Computed values

## CH3CH(CH3)N adsorbed on Cu(111)
RPBE//rev-vdW-DF2 results
remark: the same calculation in rev-vdW-DF2 missed its lab check
formation energy relative to CH₄(g), NH₃(g) and H₂(g): 3.78 eV

## electron-induced loss of a singly charged hydrogen cation from gas-phase SbHCl₂ leaving neutral SbCl₂ and 2 free electrons
r2SCAN-D4//ωB97X-D3(BJ) results
remark: not checked against measurements
thermochemical onset at 0 K: 16.12 eV

## wurtzite Al₀.₇₅Sc₀.₂₅N doped with 8.33% B on the cation sites, (0001) film, -1% biaxial strain, one Al₃₂Sc₁₂B₄N₄₈ SQS
DFT (LDA) results
remark: not checked against measurements
piezoelectrically stiffened longitudinal sound velocity along the c axis: 9.27 km s⁻¹

## hydrogenated amorphous SiC with 42 atomic percent hydrogen (simulated as Si₄₀C₄₄H₆₀), reaction Si-CH3 + H2O → Si-OH + CH4 of one molecule with one Si-CH3 bond, at a representative 1.88 Å Si–C bond, with the attacked Si coordinated by 4 C, and the leaving C by 3 H and 1 Si at 106°, 108° and 120° to that bond
r2SCAN+rVV10 results
remark: this method missed its lab check on reaction energies; the glass is a bond-switching model
ΔG_rxn (25 °C, gas-phase byproduct, each gas at 1 bar): -1.24 eV
ΔG_rxn (400 °C, gas-phase byproduct, each gas at 1 bar): -1.22 eV
ΔG_rxn (900 °C, gas-phase byproduct, each gas at 1 bar): -1.18 eV

## beta-silicon nitride, native Si interstitial, charge +3, spin 1/2, about Cs symmetry, nucleus: N with 3 Si at 1.74 to 1.76 Å, 1.74 Å from the atom with the most spin
DFT-HSE06 results
¹⁴N isotropic hyperfine coupling constant: 10.6 MHz
dipolar hyperfine coupling T of ¹⁴N (A∥ = A_iso + 2T): 8.27 MHz
¹⁴N nuclear quadrupole coupling constant: -1.70 MHz
η_Q: 0.20
local spin population from Voronoi analysis: 0.143 electrons
atomic s spin population ρ_s (PAW sphere): 0.006 electrons

## amorphous Ga-Zn oxide (Ga:Zn = 1:5), Zn atom (with a share of the trapped electrons; neighbours O at 1.96 and 2.05 Å; nearest metal Zn at 2.41 Å; 4.02 Å from the defect) at interstitial H (charge -1; as a hydroxyl; nearest metals Zn at 2.4 Å, Zn at 2.4 Å, Zn at 2.6 Å, Zn at 2.6 Å and Zn at 2.7 Å)
LAK ΔSCF on r2SCAN geometries results
remark: not checked against measurements; a learned potential made the glass; metals trap two of the electrons, and in HSE06 such forms are almost never as stable as charge +1; includes a lasting rearrangement of the glass; without the cell's charged background, about 0.2 eV higher per unit of positive charge
Zn 2p core-level binding energy shift relative to the Zn average in the defect-free film: 0.18 eV

## dissociation of adsorbed Rh(CH₂CHCH) into Rh* and CH₂CHCH* on Rh(211)
RPBE//rev-vdW-DF2 results
remark: the saddle has no imaginary mode on a rigid slab
E_TS − E_IS, with the adsorbed reactant as initial state: 0.45 eV

## carbon (C) (Fd3̄m, No. 227), pair made of a native C interstitial and H in an interstitial position, energetically preferred configuration in each charge state
DFT-HSE06 results
defect relaxation volume for q = 0: 12.5 Å^3
lower bound over defect orientations of the formation energy change per unit tensile biaxial strain in the (001) plane, defect charge 0: -822 meV/%
maximum dE_f/dε over defect orientations for biaxial tensile strain in the (001) plane, charge state 0: -294 meV/%
strain sensitivity of the defect formation energy under [110] uniaxial tensile stress, signed minimum over orientations (q = 0): -428 meV/%
dE_f/dε for uniaxial stress ∥ [110] (ε > 0 in tension, q = 0, max. over orientations): -143 meV/%

## intermediate in the gas-phase ligand-exchange reaction WF₆ + TiCl₄ → WClF₅ + TiCl₃F, singlet state, after bond formation but before bond cleavage
ωB97X-D3(BJ) results
separation of the titanium and fluorine atoms between which the reaction forms a bond: 2.04 Å
Mayer bond index of the Ti-F bond that the reaction creates: 0.33

## gas-phase reaction CH3C(O)OH + cyclo[NHSiH2NHSiH2] → CH3C(O)OSiH2NHSiH2NH2, second reactant: a molecular model of a silazane ring of two Si; surface modeled: silicon nitride
transition-state theory with Eckart tunneling on ωB97M-V//ωB97X-D3(BJ) results
remark: not checked against measurements; a structure keeps a stray imaginary mode; overstated, as the saddle lies below the reactants
common logarithm of the limiting high-pressure reaction probability per collision at 100 °C: -2.6
common logarithm of the limiting high-pressure reaction probability per collision at 200 °C: -3.3
common logarithm of the limiting high-pressure reaction probability per collision at 300 °C: -3.7
common logarithm of the limiting high-pressure reaction probability per collision at 400 °C: -4.0

## initially clean Ge(100)-p(2×2) with buckled dimers after adsorption of 6.3 Cl atoms per nm², removal of one surface atom as GeCl4(g), 1.28 nm² slab cell
rev-vdW-DF2//r2SCAN+rVV10 results
remark: not checked against measurements; an upper bound
E_rem, lowest value among the sites found, any ligands sourced from the surface: 3.66 eV

## amorphous In-Ga-Zn-O (In:Ga:Zn = 3:1:2), 11 O atoms (those within 4 Å of the defect) at interstitial H (charge -1; as H on metal; nearest metals Zn at 1.7 Å, In at 1.9 Å, In at 2.8 Å, Zn at 3.0 Å and Zn at 3.2 Å)
DFT-r2SCAN results
remark: not checked against measurements; a learned potential made the glass; usually not the lowest form at this charge; includes a lasting rearrangement of the glass; without the cell's charged background, about 0.2 eV higher per unit of positive charge
average defect-induced change in the initial-state O 1s binding energy of the same atoms: 0.01 eV

## atomic O adsorbed on Mo(110) precovered with 10.7 O per nm², 1.12 nm² cell
rev-vdW-DF2 results
remark: the layer has a lower arrangement that the search missed
shortest adsorbate-to-substrate O–Mo bond distance: 1.98 Å

## amorphous Ga-Zn oxide (Ga:Zn = 2:1), Ga atom (with a share of the trapped electrons; neighbours O at 1.88, 1.90 and 1.95 Å; nearest metal Ga at 2.40 Å; 2.98 Å from the defect) at an O vacancy holding one H (charge -1; as H on metal; the missing O was bonded to 3 Ga; nearest metals Ga at 1.9 Å, Ga at 1.9 Å, Ga at 2.3 Å, Zn at 3.2 Å and Ga at 3.3 Å)
DFT-r2SCAN results
remark: such values missed their lab check; a learned potential made the glass; metals trap two of the electrons, and in HSE06 such forms are almost never as stable as charge +1
⁷¹Ga quadrupole coupling constant (C_Q): 21.7 MHz
asymmetry parameter η of the electric field gradient tensor: 0.49

## pristine W(110), (cyclopentadienyl)tris(dimethylamido)hafnium adsorbed on a full inhibitor layer of (dimethylamino)trimethylsilane (bound by SiMe3(NMe2) → SiC5H14N* + ½ H2; 2.0 per nm²), in-plane cell area 1.48 nm²
rev-vdW-DF2//r2SCAN+rVV10 results
remark: not checked against measurements
molecular adsorption energy (negative if bound): -0.61 eV

## gaseous SiF(NH2)2, name: diamidofluorosilicon
ωB97M-V//ωB97X-D3(BJ) results
remark: not checked against measurements
first vertical ionization energy: 7.85 eV
adiabatic ionization potential: 6.21 eV
vertical electron affinity: 0.54 eV
electron affinity E(optimized neutral) − E(optimized anion): 1.24 eV
negative-ion vertical detachment energy: 2.21 eV

## molecular O₂ trapped interstitially in an amorphous In/Ga/Zn oxide, In:Ga:Zn = 5:1:6, cavity-adjacent position occupied in the 0 charge state by spin-triplet O₂, both O atoms uncoordinated by metal
HISS results
remark: a learned potential made the glass; not checked against measurements, and a related check on crystals missed; one site in one model; includes a lasting rearrangement of the glass
(0/-2) charge transition level below the CBM: 1.02 eV
(-1/-2) charge transition level below the CBM: 0.71 eV

## zinc telluride (ZnTe) (F4̄3m, No. 216), Ag substitutional on Zn
r2SCAN+rVV10 with HSE06 band edges results
remark: spin-orbit coupling matters here, and is left out; less sure for a partly filled d or f shell; this method missed its lab check
(0/-1) charge transition level above the VBM: 0.21 eV
(0/-1) charge transition level below the CBM: 2.11 eV
measured: ZnTe (F-43m): defect level above the valence band = 121 meV (for Ag, acceptor)

## gaseous W(CO)2(N2), name: dicarbonyl(dinitrogen)tungsten
ωB97M-V without VV10//ωB97X-D3(BJ) results
remark: not checked against measurements
average static electronic dipole polarizability: 14.4 Å^3

## the gas-phase insertion WF6 + SiH2 → W(SiH2F)F5
ωB97M-V//ωB97X-D3(BJ) results
Eckart tunneling correction factor for the highest transition state at 100 °C: 1
Eckart tunneling correction factor for the highest transition state at 200 °C: 1
Eckart tunneling correction factor for the highest transition state at 300 °C: 1
Eckart tunneling correction factor for the highest transition state at 400 °C: 1

## H_i in an m-HfO₂(001) stack with Ti₃AlC(001) electrodes on both sides, at a distance of 8.5 Å from the surface atomic plane of the electrode at interface 1, within monoclinic HfO₂, areal concentration 7.5×10¹³ cm⁻²
DFT-HSE06 results
remark: one site in one model; run without spin
defect charge state q at the Fermi level of the electrode: -1 e
number of electrons transferred from the defect to the electrode (Bader): -0.16
H–Hf bond length, the shortest bond of the H atom: 1.95 Å
Bader partial charge of H: -0.53 e

## interstitial fluorine atom in a metal–insulator–metal structure of orthorhombic Hf₀.₅Zr₀.₅O₂ and W(001) electrodes, distance to the outermost electrode plane 1.9 Å, interface 1, sheet density 7.5×10¹³ cm⁻²
DFT-r2SCAN results
remark: one site in one model; only its sign was checked against measurements
change in electron barrier height, ΔΦ_B,n (positive = higher EWF): -0.03 eV

## tantalum disilicide (TaSi₂) (P6₂22, No. 180), Ag diffusion via vacancies, replacing silicon, paired with a vacancy on the Si sublattice, rich limits from elemental solids or vacancy formation energy falling to zero, secondary compounds ignored
RPBE on r2SCAN geometries results
remark: the same calculation in r2SCAN missed its lab check; diffusion in real samples may be far faster
E_a for diffusion, equilibrium c_v, Ta-rich: 1.96 eV
E_a for diffusion, equilibrium c_v, Si-rich: 2.63 eV

## a-SiO₂ slab with 4.1 surface OH per nm², reaction O-H* + Ru(dmbd)(CO)3 → O-Ru(CO)3(dmbd·H)* (Ru(dmbd)(CO)3 = tricarbonyl(2,3-dimethylbutadiene)ruthenium) at a full inhibitor layer of (dimethylamino)trimethylsilane (bound by SiMe3(NMe2) + H* → SiC3H9* + C2H7N; 2.8 per nm²), lateral cell area 1.45 nm², under 10 Pa of gas
transition-state theory on rev-vdW-DF2//r2SCAN+rVV10 results
remark: not checked against measurements; a higher saddle may lie on the way; one patch of a glass that a learned potential made; the slab has a lower form; with estimated vibrations
Arrhenius parameter E_a for the rate constant from the adsorbed state at 250 °C: 3.76 eV
log10 of the rate constant from the adsorbed state in s⁻¹ at 250 °C: -25.2
log k_b (base 10, backward reaction, s⁻¹) at 250 °C: -3.1
log10 of the reaction probability per impingement at T = 250 °C: -39.8